low-density a-InGaZnO$_4$ model with ρ = 4.75 g·cm⁻³, Ga atom (neighbours O at 1.85, 1.88 and 1.90 Å; H at 1.53 Å; nearest metal Ga at 2.97 Å; 1.53 Å from the defect) at interstitial H (charge -1; as H on metal; nearest metals Ga at 1.5 Å, In at 3.0 Å, Ga at 3.2 Å, Ga at 3.4 Å and Ga at 3.5 Å); LAK on r2SCAN geometries (remark: such values missed their lab check; a learned potential made the glass; usually not the lowest form at this charge); quadrupole interaction constant C_Q of the ⁷¹Ga nucleus -31.2 MHz; quadrupole asymmetry parameter η 0.27